SrMgPt$_{2}$Ga$_{4}$ (space group Amm2) by PET-OMat-S (machine-learned potential) => formation energy per atom -0.6 eV per atom
ordered In$_{0.4}$Ga$_{0.4}$Al$_{0.2}$P (space group Imm2) by PBEsol => formation energy per atom -0.3 eV per atom
In$_{5}$GaP$_{5}$As (space group P3m1) by PBEsol+D3(BJ) (remark: doubtful: it includes the strain energy of another functional's geometry) => formation energy per atom -0.2 eV per atom
RaAl$_{2}$Br$_{6}$ (space group R3) by rVV10 => formation energy per atom -1.6 eV per atom
TaPd (space group P4/mmm) by r²SCAN => formation energy per atom -0.3 eV per atom
ordered Mg$_{0.2}$Hg$_{0.4}$Zn$_{0.4}$S (space group Imm2) by PBEsol => formation energy per atom -0.7 eV per atom
Sr$_{2}$SnBi$_{2}$ (space group Cmc2$_{1}$) by PBEsol+D3 (remark: doubtful: it includes the strain energy of another functional's geometry) => formation energy per atom -0.7 eV per atom
Ag$_{7}$Sn (space group Fm$\bar{3}$m) by r²SCAN+SOC => formation energy per atom 0.0 eV per atom
Ag$_{2}$Sn (space group C2/c) by HSE06 (remark: doubtful: it includes the strain energy of another functional's geometry) => formation energy per atom 0.0 eV per atom
BaAl$_{2}$SiSn (space group P3m1) by PBEsol => formation energy per atom -0.3 eV per atom
CaYPd$_{4}$Mg$_{2}$ (space group P$\bar{6}$m2) by SCAN (remark: doubtful: it includes the strain energy of another functional's geometry) => formation energy per atom -0.8 eV per atom
SrSb$_{3}$ (space group C2/m) by PBEsol => formation energy per atom -0.4 eV per atom